Relaxed structures from a DFT study of interstitial H at the Frank partial of vacancy type in Si (Fd-3m)

They can include metastable forms and reference structures, such as a clean host or a free molecule. Learned potentials proposed many of the starting structures, and made any amorphous part.

The defect in the dipole's cell (HSi616, charge -1), relaxed in r2SCAN:
617
Lattice="21.269 -20.057 -2.2998 19.0102 20.057 1.6686 0 0 15.3992" pbc="T T T"
Si 34.036 -6.052 -0.56
Si 34.049 -3.656 -0.582
Si 29.6 -3.115 -0.608
Si 36.29 -2.791 -0.581
Si 36.401 -0.398 -0.563
Si 31.858 -7.061 -0.536
Si 23.026 -11.031 -0.355
Si 29.712 -10.603 -0.435
Si 25.254 -10.158 -0.388
Si 25.288 -7.798 -0.393
Si 20.73 -7.299 -0.355
Si 27.479 -6.791 -0.434
Si 20.723 -4.992 -0.357
Si 27.514 -4.408 -0.427
Si 22.922 -4.219 -0.37
Si 18.606 -1.138 -0.4
Si 18.446 -17.276 -0.298
Si 20.716 -16.522 -0.316
Si 20.742 -14.172 -0.319
Si 22.996 -13.382 -0.345
Si 16.183 -13.322 -0.281
Si 16.195 -10.96 -0.28
Si 18.476 -10.342 -0.317
Si 18.492 -8.023 -0.331
Si 14.016 -6.881 -0.287
Si 14.035 -4.548 -0.328
Si 16.341 -4.169 -0.349
Si 22.771 -1.936 -0.332
Si 24.887 -1.125 -0.293
Si 11.756 -9.714 -0.184
Si 11.727 -7.326 -0.155
Si 24.858 1.143 -0.196
Si 7.354 -6.045 -0.076
Si 27.142 1.367 -0.068
Si 7.39 -3.63 -0.031
Si 9.661 -2.884 -0.039
Si 2.847 -0.38 0.082
Si 0.612 0.394 0.08
Si 7.311 0.441 0.146
Si 9.546 -0.347 0.249
Si 30.756 0.368 1.021
Si 30.732 -3.866 1.334
Si 32.92 -2.86 1.343
Si 13.184 -1.371 1.269
Si 32.987 -0.42 1.274
Si 30.716 -6.305 1.381
Si 15.463 -1.138 1.418
Si 39.734 -0.38 1.364
Si 37.498 0.396 1.369
Si 30.623 2.91 1.359
Si 32.891 3.659 1.395
Si 32.918 6.077 1.428
Si 26.367 -13.254 1.549
Si 26.395 -10.877 1.533
Si 28.574 -9.875 1.492
Si 28.612 -7.483 1.482
Si 24.12 -7.137 1.537
Si 24.121 -4.809 1.544
Si 26.312 -3.858 1.519
Si 19.606 -1.922 1.539
Si 15.42 1.128 1.509
Si 28.548 7.364 1.486
Si 28.516 9.749 1.524
Si 21.859 -17.287 1.609
Si 24.118 -16.488 1.592
Si 17.312 -14.127 1.638
Si 24.139 -14.125 1.578
Si 19.59 -13.424 1.609
Si 19.618 -11.085 1.603
Si 21.872 -10.316 1.573
Si 21.893 -7.983 1.565
Si 15.101 -7.753 1.634
Si 17.39 -7.244 1.596
Si 17.413 -4.946 1.579
Si 19.63 -4.228 1.569
Si 12.965 -3.656 1.596
Si 21.747 -1.151 1.583
Si 21.694 1.15 1.633
Si 17.525 1.949 1.566
Si 23.941 4.186 1.625
Si 26.247 4.569 1.604
Si 19.548 5.008 1.646
Si 26.259 6.906 1.593
Si 21.776 8.044 1.638
Si 21.793 10.363 1.648
Si 24.072 10.991 1.611
Si 24.089 13.35 1.632
Si 12.828 -10.647 1.725
Si 15.102 -10.098 1.652
Si 26.066 -1.569 1.658
Si 23.838 1.912 1.701
Si 17.35 4.227 1.665
Si 12.769 4.424 1.739
Si 19.539 7.315 1.666
Si 14.987 7.805 1.719
Si 15.019 10.164 1.73
Si 17.247 11.041 1.698
Si 17.279 13.393 1.708
Si 19.535 14.187 1.682
Si 19.57 16.537 1.7
Si 21.842 17.294 1.684
Si 8.408 -6.988 1.83
Si 10.655 -6.368 1.796
Si 10.661 -3.949 1.843
Si 12.796 6.803 1.758
Si 10.562 10.595 1.784
Si 3.979 -3.55 1.932
Si 6.249 -2.799 1.915
Si 27.684 0.138 1.942
Si 10.691 3.146 1.939
Si 6.238 6.053 1.922
Si 8.417 7.052 1.889
Si 3.969 0.409 2.018
Si 3.995 2.801 1.967
Si 6.229 3.66 1.951
Si 6.203 -0.387 2.053
Si 10.569 0.679 2.228
Si 29.715 -0.647 2.902
Si 12.611 -0.122 3.138
Si 29.587 -3.117 3.25
Si 31.85 -7.035 3.313
Si 34.031 -6.041 3.289
Si 34.039 -3.643 3.28
Si 36.276 -2.786 3.268
Si 36.308 -0.391 3.261
Si 34.064 0.403 3.251
Si 34.02 2.82 3.315
Si 36.293 3.565 3.297
Si 29.611 3.979 3.323
Si 29.712 -10.592 3.41
Si 27.477 -6.786 3.417
Si 27.507 -4.404 3.427
Si 16.455 -1.903 3.367
Si 14.226 1.583 3.44
Si 29.613 6.4 3.385
Si 31.859 7.022 3.366
Si 20.699 -16.528 3.534
Si 20.732 -14.177 3.531
Si 22.99 -13.385 3.504
Si 23.023 -11.032 3.494
Si 18.473 -10.345 3.532
Si 25.252 -10.157 3.462
Si 18.49 -8.026 3.518
Si 25.287 -7.796 3.455
Si 20.729 -7.301 3.493
Si 20.723 -4.994 3.49
Si 14.032 -4.55 3.523
Si 16.336 -4.172 3.503
Si 22.923 -4.217 3.477
Si 22.732 -1.938 3.519
Si 18.597 -1.139 3.46
Si 18.51 1.161 3.495
Si 20.642 1.937 3.53
Si 27.302 3.69 3.535
Si 22.851 4.968 3.545
Si 25.159 7.791 3.513
Si 25.163 10.131 3.523
Si 27.436 10.686 3.46
Si 18.42 -17.283 3.554
Si 16.174 -13.327 3.57
Si 16.191 -10.964 3.57
Si 14.013 -6.884 3.564
Si 24.834 -1.114 3.564
Si 13.97 3.868 3.637
Si 20.637 4.244 3.564
Si 16.159 4.816 3.606
Si 16.156 7.142 3.631
Si 22.874 7.266 3.555
Si 18.381 7.994 3.602
Si 18.398 10.327 3.615
Si 20.652 11.099 3.584
Si 20.679 13.438 3.6
Si 16.133 14.136 3.637
Si 22.956 14.144 3.571
Si 16.157 16.5 3.642
Si 18.417 17.3 3.628
Si 11.753 -9.716 3.667
Si 11.725 -7.328 3.696
Si 24.802 1.152 3.653
Si 11.663 7.495 3.7
Si 11.699 9.884 3.702
Si 13.878 10.886 3.662
Si 13.904 13.264 3.662
Si 7.356 -6.049 3.775
Si 7.393 -3.633 3.82
Si 9.663 -2.885 3.811
Si 27.075 1.398 3.796
Si 9.559 6.322 3.811
Si 2.822 -0.38 3.932
Si 0.573 0.392 3.93
Si 7.368 2.876 3.877
Si 9.548 3.892 3.86
Si 7.323 0.44 3.997
Si 9.555 -0.349 4.099
Si 30.694 0.386 4.926
Si 13.183 -1.369 5.122
Si 30.709 -6.297 5.241
Si 30.716 -3.858 5.202
Si 32.903 -2.86 5.21
Si 32.923 -0.419 5.155
Si 39.672 -0.378 5.21
Si 37.403 0.388 5.222
Si 30.593 2.925 5.22
Si 32.869 3.655 5.249
Si 28.575 -9.875 5.34
Si 28.611 -7.484 5.331
Si 15.462 -1.138 5.274
Si 32.907 6.073 5.28
Si 28.532 7.379 5.32
Si 24.118 -16.487 5.437
Si 24.139 -14.125 5.424
Si 26.367 -13.253 5.396
Si 26.395 -10.877 5.381
Si 21.869 -10.317 5.422
Si 21.891 -7.984 5.414
Si 17.389 -7.246 5.445
Si 24.118 -7.135 5.386
Si 17.412 -4.948 5.428
Si 24.12 -4.806 5.394
Si 19.63 -4.23 5.418
Si 26.308 -3.847 5.373
Si 12.965 -3.656 5.447
Si 19.606 -1.924 5.399
Si 15.431 1.127 5.371
Si 17.539 1.947 5.436
Si 26.209 4.618 5.431
Si 26.24 6.94 5.43
Si 28.509 9.758 5.365
Si 21.86 -17.287 5.451
Si 17.302 -14.134 5.49
Si 19.582 -13.428 5.459
Si 19.615 -11.089 5.452
Si 15.1 -10.1 5.502
Si 15.1 -7.756 5.483
Si 26.027 -1.558 5.496
Si 21.748 -1.151 5.451
Si 21.618 1.148 5.464
Si 23.736 1.93 5.513
Si 17.354 4.225 5.52
Si 23.915 4.199 5.47
Si 19.552 5.004 5.502
Si 19.543 7.311 5.52
Si 21.78 8.04 5.493
Si 21.795 10.358 5.501
Si 17.247 11.043 5.547
Si 24.076 10.983 5.465
Si 24.092 13.344 5.484
Si 19.531 14.188 5.532
Si 19.563 16.538 5.548
Si 21.837 17.293 5.533
Si 12.827 -10.653 5.576
Si 10.655 -6.369 5.646
Si 12.772 4.421 5.59
Si 12.799 6.799 5.61
Si 14.99 7.803 5.566
Si 15.02 10.162 5.576
Si 10.558 10.612 5.63
Si 17.275 13.396 5.557
Si 8.409 -6.993 5.683
Si 10.662 -3.95 5.694
Si 8.418 7.059 5.735
Si 3.978 -3.552 5.778
Si 6.249 -2.801 5.763
Si 27.602 0.175 5.78
Si 3.997 2.802 5.813
Si 10.693 3.143 5.789
Si 6.231 3.663 5.798
Si 6.24 6.057 5.77
Si 6.205 -0.388 5.895
Si 3.971 0.409 5.855
Si 10.57 0.678 6.079
Si 29.606 -0.611 6.769
Si 12.609 -0.122 6.99
Si 34.026 -6.064 7.131
Si 34.042 -3.679 7.127
Si 29.563 -3.087 7.115
Si 36.263 -2.789 7.122
Si 36.218 -0.392 7.143
Si 31.838 -7.037 7.172
Si 16.456 -1.901 7.221
Si 33.934 0.404 7.184
Si 33.99 2.815 7.173
Si 36.273 3.558 7.151
Si 29.563 4.038 7.154
Si 29.591 6.434 7.22
Si 31.85 7.014 7.22
Si 23.024 -11.032 7.341
Si 29.711 -10.601 7.256
Si 25.252 -10.159 7.31
Si 25.287 -7.799 7.303
Si 20.725 -7.304 7.342
Si 27.476 -6.793 7.266
Si 20.721 -4.997 7.34
Si 27.51 -4.414 7.274
Si 22.921 -4.223 7.328
Si 18.599 -1.137 7.318
Si 14.222 1.582 7.292
Si 27.438 10.678 7.315
Si 18.437 -17.281 7.393
Si 20.709 -16.525 7.377
Si 20.738 -14.174 7.376
Si 22.993 -13.384 7.351
Si 16.159 -13.342 7.421
Si 16.184 -10.975 7.419
Si 18.467 -10.351 7.381
Si 18.487 -8.031 7.367
Si 14.015 -6.882 7.413
Si 14.035 -4.548 7.373
Si 16.34 -4.17 7.353
Si 22.755 -1.943 7.383
Si 24.862 -1.119 7.444
Si 18.539 1.163 7.37
Si 20.68 1.935 7.421
Si 27.254 3.765 7.352
Si 20.643 4.241 7.423
Si 22.858 4.965 7.411
Si 22.88 7.263 7.415
Si 25.166 7.781 7.382
Si 25.165 10.124 7.383
Si 20.652 11.098 7.434
Si 20.679 13.437 7.447
Si 22.956 14.142 7.419
Si 11.755 -9.714 7.517
Si 11.726 -7.327 7.546
Si 24.645 1.146 7.456
Si 26.86 1.515 7.533
Si 13.972 3.867 7.488
Si 16.16 4.818 7.458
Si 16.155 7.145 7.482
Si 11.661 7.499 7.547
Si 18.381 7.994 7.453
Si 11.693 9.892 7.549
Si 18.399 10.327 7.464
Si 13.878 10.882 7.504
Si 13.901 13.256 7.505
Si 16.126 14.14 7.486
Si 16.148 16.507 7.494
Si 18.407 17.301 7.476
Si 7.356 -6.05 7.625
Si 7.392 -3.634 7.669
Si 9.662 -2.886 7.661
Si 0.582 0.392 7.748
Si 7.367 2.875 7.724
Si 9.548 3.892 7.706
Si 9.559 6.323 7.656
Si 2.827 -0.381 7.762
Si 7.318 0.439 7.843
Si 9.551 -0.349 7.948
Si 29.881 0.565 8.846
Si 13.181 -1.37 8.973
Si 39.715 -0.379 9.027
Si 37.471 0.391 9.024
Si 30.483 2.975 9.045
Si 30.689 -6.274 9.09
Si 30.702 -3.801 9.075
Si 32.955 -2.904 9.079
Si 15.459 -1.138 9.125
Si 32.82 3.604 9.103
Si 32.889 6.04 9.135
Si 26.366 -13.261 9.244
Si 26.391 -10.888 9.228
Si 28.573 -9.889 9.184
Si 28.608 -7.506 9.178
Si 24.122 -7.131 9.233
Si 24.136 -4.796 9.24
Si 26.339 -3.855 9.23
Si 33.065 -0.528 9.241
Si 15.428 1.127 9.223
Si 28.541 7.369 9.19
Si 28.513 9.752 9.224
Si 21.861 -17.288 9.299
Si 24.118 -16.491 9.286
Si 17.317 -14.129 9.334
Si 24.138 -14.129 9.273
Si 19.592 -13.424 9.305
Si 19.62 -11.084 9.3
Si 21.873 -10.314 9.27
Si 21.895 -7.979 9.26
Si 15.106 -7.75 9.332
Si 17.394 -7.241 9.295
Si 17.418 -4.944 9.279
Si 19.636 -4.226 9.269
Si 12.965 -3.656 9.296
Si 19.614 -1.92 9.253
Si 26.194 -1.531 9.316
Si 21.758 -1.148 9.304
Si 17.534 1.949 9.291
Si 23.937 4.19 9.335
Si 26.237 4.588 9.327
Si 26.253 6.919 9.307
Si 21.781 8.04 9.347
Si 24.076 10.984 9.319
Si 24.091 13.344 9.335
Si 12.835 -10.643 9.425
Si 15.107 -10.094 9.351
Si 27.649 0.38 9.408
Si 21.688 1.153 9.363
Si 23.829 1.919 9.44
Si 17.354 4.227 9.372
Si 12.77 4.423 9.438
Si 19.553 5.005 9.356
Si 19.543 7.312 9.372
Si 14.987 7.808 9.416
Si 15.017 10.168 9.425
Si 21.795 10.359 9.353
Si 17.246 11.043 9.394
Si 17.275 13.395 9.402
Si 19.531 14.187 9.377
Si 19.564 16.537 9.392
Si 21.837 17.292 9.378
Si 8.41 -6.993 9.534
Si 10.655 -6.369 9.496
Si 10.661 -3.95 9.543
Si 12.796 6.802 9.457
Si 10.554 10.612 9.481
Si 3.977 -3.55 9.626
Si 6.247 -2.8 9.611
Si 10.691 3.146 9.638
Si 6.229 3.66 9.645
Si 6.238 6.053 9.617
Si 8.417 7.053 9.581
Si 6.198 -0.387 9.742
Si 3.963 0.408 9.698
Si 3.994 2.801 9.66
Si 10.565 0.68 9.928
Si 31.023 -0.644 10.436
Si 12.604 -0.121 10.839
Si 31.848 -7.039 11.002
Si 34.04 -6.058 11
Si 34.071 -3.672 10.998
Si 29.464 -3.347 11.025
Si 36.308 -2.793 10.975
Si 36.475 -0.407 10.999
Si 34.291 0.377 11.021
Si 34.034 2.791 11.006
Si 36.295 3.563 10.989
Si 29.711 -10.596 11.108
Si 27.415 -6.924 11.114
Si 27.444 -4.607 11.139
H 28.774 -2.023 11.137
Si 16.454 -1.902 11.071
Si 14.218 1.584 11.142
Si 29.616 4.023 11.053
Si 29.616 6.424 11.097
Si 31.866 7.026 11.069
Si 18.446 -17.28 11.245
Si 20.713 -16.527 11.229
Si 20.736 -14.18 11.227
Si 22.987 -13.399 11.202
Si 23.008 -11.054 11.192
Si 18.485 -10.333 11.231
Si 25.23 -10.203 11.16
Si 18.502 -8.015 11.216
Si 25.24 -7.863 11.154
Si 20.741 -7.29 11.192
Si 20.738 -4.982 11.188
Si 14.035 -4.549 11.222
Si 16.34 -4.171 11.203
Si 22.942 -4.207 11.174
Si 22.821 -1.922 11.208
Si 18.597 -1.138 11.166
Si 24.95 -1.112 11.239
Si 18.534 1.162 11.22
Si 25.168 7.781 11.238
Si 25.166 10.124 11.236
Si 27.44 10.679 11.168
Si 16.196 -13.31 11.267
Si 16.205 -10.951 11.268
Si 14.016 -6.882 11.263
Si 24.915 1.152 11.345
Si 20.674 1.936 11.275
Si 27.321 3.691 11.253
Si 13.968 3.869 11.337
Si 20.647 4.242 11.275
Si 16.157 4.821 11.307
Si 22.864 4.962 11.263
Si 16.153 7.147 11.331
Si 22.881 7.261 11.267
Si 18.379 7.996 11.302
Si 18.397 10.329 11.313
Si 20.651 11.101 11.284
Si 20.678 13.439 11.296
Si 16.13 14.137 11.331
Si 22.955 14.144 11.269
Si 16.157 16.5 11.335
Si 18.415 17.3 11.32
Si 11.757 -9.713 11.366
Si 11.727 -7.326 11.396
Si 11.66 7.499 11.395
Si 11.695 9.889 11.395
Si 13.876 10.889 11.357
Si 13.901 13.264 11.359
Si 7.355 -6.049 11.475
Si 7.391 -3.632 11.519
Si 9.661 -2.885 11.51
Si 27.21 1.379 11.467
Si 9.556 6.324 11.507
Si 2.825 -0.378 11.612
Si 0.58 0.392 11.599
Si 7.364 2.877 11.574
Si 9.545 3.894 11.556
Si 7.312 0.441 11.692
Si 9.546 -0.348 11.796
Si 31.02 0.454 12.574
Si 13.176 -1.37 12.82
Si 30.719 -6.333 12.942
Si 30.743 -3.913 12.909
Si 32.927 -2.847 12.896
Si 33.167 -0.419 12.917
Si 39.768 -0.38 12.919
Si 37.549 0.396 12.93
Si 30.667 2.944 12.926
Si 32.922 3.673 12.944
Si 28.575 -9.891 13.046
Si 28.608 -7.509 13.033
Si 15.454 -1.138 12.973
Si 32.938 6.086 12.975
Si 28.548 7.37 13.043
Si 24.121 -16.489 13.14
Si 24.139 -14.127 13.125
Si 26.367 -13.26 13.099
Si 26.392 -10.887 13.082
Si 21.873 -10.317 13.123
Si 21.891 -7.985 13.116
Si 17.397 -7.24 13.144
Si 24.114 -7.145 13.089
Si 17.421 -4.942 13.127
Si 24.115 -4.816 13.099
Si 19.64 -4.225 13.115
Si 26.306 -3.891 13.064
Si 12.964 -3.657 13.145
Si 19.636 -1.919 13.086
Si 21.786 -1.151 13.128
Si 15.422 1.128 13.072
Si 17.529 1.95 13.138
Si 28.516 9.752 13.076
Si 21.866 -17.286 13.155
Si 17.325 -14.118 13.187
Si 19.598 -13.42 13.158
Si 19.621 -11.082 13.153
Si 15.109 -10.093 13.2
Si 15.107 -7.749 13.182
Si 26.118 -1.586 13.191
Si 21.729 1.15 13.183
Si 23.882 1.906 13.249
Si 17.352 4.229 13.22
Si 23.947 4.183 13.182
Si 26.248 4.574 13.173
Si 19.552 5.008 13.203
Si 26.261 6.908 13.152
Si 19.541 7.314 13.221
Si 21.779 8.042 13.195
Si 21.794 10.361 13.202
Si 17.245 11.045 13.244
Si 24.075 10.986 13.168
Si 24.09 13.347 13.184
Si 19.531 14.19 13.227
Si 19.565 16.54 13.242
Si 21.838 17.295 13.228
Si 12.835 -10.644 13.273
Si 10.655 -6.368 13.345
Si 12.767 4.425 13.287
Si 12.794 6.803 13.306
Si 14.985 7.809 13.264
Si 15.017 10.167 13.275
Si 10.557 10.611 13.324
Si 17.276 13.396 13.251
Si 8.409 -6.992 13.383
Si 10.66 -3.949 13.393
Si 8.416 7.057 13.433
Si 3.976 -3.547 13.477
Si 6.247 -2.798 13.461
Si 27.755 0.117 13.458
Si 3.994 2.802 13.512
Si 10.688 3.146 13.487
Si 6.229 3.662 13.497
Si 6.238 6.055 13.468
Si 6.198 -0.386 13.593
Si 3.962 0.409 13.552
Si 10.56 0.679 13.776
Si 29.817 -0.643 14.345
Si 12.598 -0.124 14.687
Si 34.198 0.42 14.845
Si 36.316 3.576 14.847
Si 16.461 -1.9 14.911
Si 34.054 2.83 14.867
Si 29.638 3.995 14.877
Si 29.622 6.409 14.941
Si 31.87 7.025 14.913
Si 14.206 1.584 14.987
Si 27.44 10.679 15.017
Si 18.552 1.162 15.053
Si 20.697 1.934 15.096
Si 27.332 3.671 15.085
Si 20.648 4.241 15.119
Si 22.864 4.96 15.104
Si 22.883 7.259 15.111
Si 25.17 7.778 15.079
Si 18.376 7.999 15.15
Si 25.167 10.122 15.081
Si 20.649 11.103 15.132
Si 20.677 13.442 15.146
Si 22.954 14.148 15.117
Si 13.966 3.87 15.185
Si 16.154 4.822 15.154
Si 16.151 7.149 15.18
Si 11.66 7.498 15.245
Si 11.694 9.889 15.244
Si 18.396 10.331 15.162
Si 13.88 10.88 15.212
Si 13.91 13.252 15.215
Si 16.137 14.132 15.187
Si 16.171 16.495 15.195
Si 18.427 17.3 15.179
Si 7.364 2.877 15.426
Si 9.545 3.893 15.408
Si 9.556 6.324 15.358
